1. Cu2ZnSnS4 (space group P-42m), -3.6% biaxial strain in the (001) plane: DFT (r2SCAN) lattice constant a 5.211 Å, lattice constant c 5.664 Å, calculated density 4.744 g cm⁻³, average nearest-neighbor distance 2.302 Å, d_min(Sn–first shell) 2.424 Å, longest Sn–neighbour distance in the first coordination sphere 2.424 Å [measured: unstrained Cu2ZnSnS4 (tetragonal): density = 4.55 g/cm³ (calculated from X-ray cell)]
2. cubic BaSrAgBi (space group F4̄3m): hybrid DFT (HSE06) lattice constant a 8.262 Å, calculated density 6.382 g cm⁻³, average nearest-neighbor distance 3.577 Å, d_min(Ag–first shell) 3.577 Å, longest Ag–neighbour distance in the first coordination sphere 3.577 Å
3. rhombohedral Rb₂AuI (space group R3m): hybrid DFT (HSE06) lattice constant a 5.048 Å, lattice constant c 26.42 Å, calculated density 4.228 g cm⁻³, average nearest-neighbor distance 3.622 Å
4. orthorhombic Zn₄S₃Se (space group Pmm2): DFT (r2SCAN) lattice constant a 3.860 Å, b 7.724 Å, lattice constant c 5.452 Å, calculated density 4.461 g cm⁻³, average nearest-neighbor distance 2.347 Å
5. monoclinic BaAs₂P (space group C2/m): DFT (r2SCAN) lattice constant a 11.88 Å, b 7.993 Å, lattice constant c 4.980 Å, calculated density 4.860 g cm⁻³, average nearest-neighbor distance 2.536 Å, interaxial angle β in the conventional cell 113.1 degrees
6. tetragonal MnFeAl₂ (space group P4/mmm): DFT (PBEsol) lattice constant a 2.851 Å, lattice constant c 5.914 Å, calculated density 5.691 g cm⁻³, average nearest-neighbor distance 2.469 Å, mean separation ⟨d⟩ between iron and its 8 closest neighbors 2.436 Å
7. tetragonal IrNiCu₄ (space group P4/mmm): DFT (r2SCAN) lattice constant a 2.600 Å, lattice constant c 10.51 Å, calculated density 11.81 g cm⁻³, average nearest-neighbor distance 2.504 Å
8. ferroelectric LiTaO3 (space group R3c), +3% biaxial strain in the (0001) plane: DFT (r2SCAN) lattice constant a 5.291 Å, lattice constant c 13.58 Å, calculated density 7.136 g cm⁻³, average nearest-neighbor distance 1.968 Å, d_min(O–first shell) 1.926 Å, longest O–neighbour distance in the first coordination sphere 2.304 Å [measured: unstrained LiTaO3 (R3c): a = 5.154, c = 13.783 Å (single crystal); unstrained LiTaO3 (trigonal, R3c): density = 7.45 g/cm³ (single crystal, 298 K)]
9. hexagonal MgTi₄SnC₂ (space group P6̄m2): DFT (r2SCAN) lattice constant a 3.132 Å, lattice constant c 14.31 Å, calculated density 4.897 g cm⁻³, average nearest-neighbor distance 2.353 Å
10. Ti2NbV2Fe (space group C2/m), -4.5% biaxial strain in the (100) plane: DFT (r2SCAN) lattice constant a 8.539 Å, b 4.895 Å, lattice constant c 4.696 Å, calculated density 6.683 g cm⁻³, average nearest-neighbor distance 2.508 Å, d_min(Ti–first shell) 2.728 Å
11. Cd2Sn2P3Sb (space group C2): DFT (r2SCAN) lattice constant a 13.33 Å, b 6.060 Å, lattice constant c 6.122 Å, calculated density 5.087 g cm⁻³, average nearest-neighbor distance 2.576 Å, interaxial angle β in the conventional cell 116.6 degrees
12. hexagonal Ti₃Mo₃Ge₂Si (space group P6̄2m), uniaxially strained by -2% along [0001]: DFT (r2SCAN) lattice constant a 7.029 Å, lattice constant c 3.208 Å, calculated density 7.316 g cm⁻³, average nearest-neighbor distance 2.561 Å, d_min(Ge–first shell) 2.632 Å, longest Ge–neighbour distance in the first coordination sphere 2.719 Å
13. rhombohedral As₄Se₃ (space group R3̄m), under 1.5 GPa: r2SCAN+D3(BJ) lattice constant a 3.742 Å, lattice constant c 37.95 Å, calculated density 5.810 g cm⁻³, average nearest-neighbor distance 2.602 Å, d_min(As–first shell) 2.518 Å, longest As–neighbour distance in the first coordination sphere 2.769 Å
14. RuRhZnSn (space group F-43m): DFT (r2SCAN) lattice constant a 6.196 Å, calculated density 10.84 g cm⁻³, average nearest-neighbor distance 2.683 Å
15. tetragonal TaVRh₂ (space group P4/mmm): DFT (r2SCAN) lattice constant a 2.787 Å, lattice constant c 3.742 Å, calculated density 12.50 g cm⁻³, average nearest-neighbor distance 2.717 Å, mean separation ⟨d⟩ between vanadium and its 12 closest neighbors 2.741 Å, mean separation ⟨d⟩ between tantalum and its 12 closest neighbors 2.741 Å
16. Cu2HgSnSe2Te2 (space group Fmm2), -1% uniaxial strain along [010]: DFT (r2SCAN) lattice constant a 8.494 Å, b 8.599 Å, lattice constant c 11.98 Å, calculated density 6.524 g cm⁻³, average nearest-neighbor distance 2.529 Å, d_min(Cu–first shell) 2.446 Å